{"formula": "interstitial O near the interface of Al2O3 on cation-terminated In0.5Ga0.5As(001)", "case": "6.0 Å into the In0.5Ga0.5As from interface 2, the lower cation-terminated (001) face of In0.5Ga0.5As against Al2O3, bonded to 1 As + 1 Ga + 1 In at charge +2, bonded to 2 Ga + 2 In at charge -2", "xc": "hybrid DFT (HSE06)", "remark": "one site in one model; one charge is only metastable; its depth differs with its charge; this method missed its lab check", "ε(+1/0) − E_VBM, In0.5Ga0.5As [eV]": -0.14, "thermodynamic transition level (+1/0), energy below the conduction band edge of In0.5Ga0.5As [eV]": 0.66, "+1/0 trap level above the valence band edge of amorphous Al2O3 [eV]": 1.75, "separation between the amorphous Al2O3 conduction-band edge and the +1/0 trap level, EC − Et [eV]": 3.69, "ε(0/-2) − E_VBM, In0.5Ga0.5As [eV]": 1.08, "thermodynamic transition level (0/-2), energy below the conduction band edge of In0.5Ga0.5As [eV]": -0.56}
{"formula": "As vacancy near the interface of pseudomorphic In0.5Ga0.5As on InP(001)", "case": "distance into In0.5Ga0.5As from interface 2: 9.6 Å, first coordination shell of 2 Ga and 2 In", "xc": "TASK", "remark": "one site in one model; one charge is only metastable; the same calculation in HSE06 missed its lab check", "ε(+3/+2) − E_VBM, In0.5Ga0.5As [eV]": -0.26, "ε(+3/+1) − E_VBM, In0.5Ga0.5As [eV]": -0.52, "ε(+2/+1) − E_VBM, In0.5Ga0.5As [eV]": -0.78}